DFT results

crystal & case & functional & mean Bader net atomic charge on cerium [e] & mean Bader net atomic charge on hafnium [e] & mean Bader net atomic charge on oxygen [e] \\
\hline
Pbcn-phase HfO2 with Ce substituting 6.25% of the cations & Hf30Ce2O64 SQS supercell, one configuration, matched to the polar phase's (001) plane at +1% biaxial strain, own lowest-energy orientation & r²SCAN+rVV10 & 2.44 & 2.75 & -1.36 \\